Simulation summary

With HISS, we obtain for Sb incorporated on the Sn sublattice (next to 4 Hf, 4 Nb and 1 Zr) in tetragonal HfZrNb2Sn2 (space group I4mm) (1 out of 10) a density of states within about 0.4 eV of the Fermi level of 0.352 states/eV per atom.
With optPBE-vdW, we obtain for As incorporated on the Si sublattice in cubic SrIrSi (space group P213) (1 out of 8) a density of states within about 0.4 eV of the Fermi level of 0.561 states/eV per atom.
With PBEsol, we obtain for Fe4PdNi5 (space group Pmmm) a density of states within about 0.4 eV of the Fermi level of 0.882 states/eV per atom, a spin polarisation near the Fermi level of -37.91 %, a shear modulus (Hill average) of 93.30 GPa, a Young's modulus (Hill average) of 244.1 GPa, a largest spin moment on one atom of 2.761 μB and a Poisson's ratio (Hill average) of 0.308.
With SG4, we obtain for Zn incorporated on the Ti sublattice in L21 TiCu2Al (1 out of 8) a density of states within about 0.4 eV of the Fermi level of 0.421 states/eV per atom.
With r²SCAN+SOC, we obtain for Pt incorporated on the Au sublattice in tetragonal Sc4AuGa3 (space group P4/mmm) (1 out of 4) a density of states within about 0.4 eV of the Fermi level of 0.573 states/eV per atom.
With r2SCAN, we obtain for Cu incorporated on the Co sublattice in monoclinic CoNi3Al4 (space group C2/m) (1 out of 4) a density of states within about 0.4 eV of the Fermi level of 0.381 states/eV per atom, a spin polarisation near the Fermi level of -11.47 %, a net spin moment of the cell of 3.872 μB and a largest spin moment on one atom of 1.155 μB.
Calculations on orthorhombic La2IrSn8 (space group Cmmm) with HSE06 yield a density of states within about 0.4 eV of the Fermi level of 0.343 states/eV per atom.
Calculations on a neutral O vacancy (3-fold site) in SrTa2Nb2O6 (space group P4/mmm) (33-atom cell) with r²SCAN+rVV10 yield a density of states within about 0.4 eV of the Fermi level of 0.245 states/eV per atom.
With vdW-DF3-opt2, we obtain for Hf6CN (space group P-31c) a density of states within about 0.4 eV of the Fermi level of 0.755 states/eV per atom.
With HSE06, we obtain for a neutral N vacancy in hexagonal NbMo3C2N2 (space group P-6m2) (cell size N_atoms = 32) a density of states within about 0.4 eV of the Fermi level of 0.236 states/eV per atom.
With rMS-RPBEl, we obtain for neutral antisite Y on the Pd sublattice (next to 8 Au and 4 Pd) in monoclinic YPd3Au4 (space group C2/m) (cell size N_atoms = 32) a density of states within about 0.4 eV of the Fermi level of 0.440 states/eV per atom.
With PBEsol, we obtain for orthorhombic K2CoS2 (space group Ibam) (remark: not the ground state) a density of states within about 0.4 eV of the Fermi level of 0.589 states/eV per atom, a spin polarisation near the Fermi level of -70.16 % and a largest spin moment on one atom of 2.166 μB.
Calculations on a neutral In vacancy in cubic Au3In (space group Pm-3m) (cell size N_atoms = 32) with r2SCAN (remark: doubtful) yield a density of states within about 0.4 eV of the Fermi level of 0.298 states/eV per atom.
Calculations on Cl incorporated on the P sublattice (site 2 of 2) in triclinic Y6P3TeSe2 (space group P-1) (1 out of 9) with r²SCAN+SOC yield a density of states within about 0.4 eV of the Fermi level of 0.342 states/eV per atom.
With r²SCAN+D3(BJ), we obtain for tetragonal YSc2InC (space group P4/mmm) a density of states within about 0.4 eV of the Fermi level of 0.240 states/eV per atom.
Calculations on Fe incorporated on the Sn sublattice in hexagonal Ti5Sn3 (space group P63/mcm) (1 out of 12) with HSE06 yield a density of states within about 0.4 eV of the Fermi level of 0.524 states/eV per atom.
With SG4, we obtain for O incorporated on the N sublattice in hexagonal V4N2PAs (space group P-6m2) (1 out of 8) a density of states within about 0.4 eV of the Fermi level of 0.791 states/eV per atom.
With optB88-vdW, we obtain for cubic Sc2RhZn (space group Fm-3m) a density of states within about 0.4 eV of the Fermi level of 0.659 states/eV per atom.
Calculations on orthorhombic PdAuAl2 (space group Pmn21) with r2SCAN yield a density of states within about 0.4 eV of the Fermi level of 0.233 states/eV per atom.
Calculations on neutral antisite Sb on the Au sublattice (next to 5 In and 3 Sb) in monoclinic Au4In3Sn3Sb2 (space group Cm) (cell size N_atoms = 36) with HSE06 yield a density of states within about 0.4 eV of the Fermi level of 0.352 states/eV per atom.
With HSE06, we obtain for orthorhombic MnGa2SbO8 (space group Cmmm) a density of states within about 0.4 eV of the Fermi level of 0.100 states/eV per atom, a spin polarisation near the Fermi level of 99.73 % and a largest spin moment on one atom of 2.664 μB.
With r²SCAN-L, we obtain for cubic Mg6GaO8 (space group Fm-3m) a density of states within about 0.4 eV of the Fermi level of 0.554 states/eV per atom.
With TASK, we obtain for Mn substituting for Cu (site 2 of 2) in Y2Cu2Te (space group P-6m2) (12.5% Mn) a density of states within about 0.4 eV of the Fermi level of 0.487 states/eV per atom, a spin polarisation near the Fermi level of -13.00 % and a largest spin moment on one atom of 4.005 μB.
Calculations on orthorhombic Au3AgSn2 (space group Cmcm) with PBEsol yield a density of states within about 0.4 eV of the Fermi level of 0.373 states/eV per atom.
With r2SCAN, we obtain for Hf substituting for Ti (site 2 of 3) in MgTi5Ni6 (space group C2/m) (1 in 10) a density of states within about 0.4 eV of the Fermi level of 0.892 states/eV per atom.
Calculations on Hf incorporated on the Ti sublattice in trigonal Ti2Ni3Si4 (space group P-3m1) (1 out of 8) with HSE06 yield a density of states within about 0.4 eV of the Fermi level of 0.290 states/eV per atom.
With r²SCAN+SOC, we obtain for SrLa2AlO (space group P4/mmm) a density of states within about 0.4 eV of the Fermi level of 0.485 states/eV per atom.
With r²SCAN-L, we obtain for O incorporated on the N sublattice in cubic V3Ga2N (space group P4132) (1 out of 4) a density of states within about 0.4 eV of the Fermi level of 0.686 states/eV per atom.
With PBEsol, we obtain for Ni incorporated on the Pt sublattice in rhombohedral PtPd2Ge4 (space group R-3m) (1 out of 4) a density of states within about 0.4 eV of the Fermi level of 0.366 states/eV per atom.
With r²SCAN+rVV10, we obtain for BaFe2C2 (space group I4/mmm) a density of states within about 0.4 eV of the Fermi level of 0.708 states/eV per atom.
With r2SCAN, we obtain for a neutral W vacancy (11-fold site) in orthorhombic W3B (space group Cmcm) (cell size N_atoms = 24) a density of states within about 0.4 eV of the Fermi level of 0.498 states/eV per atom.
With PBEsol, we obtain for Sn incorporated on the Zn sublattice in tetragonal Y4Au3Zn (space group P4/mmm) (1 out of 4) a density of states within about 0.4 eV of the Fermi level of 0.724 states/eV per atom.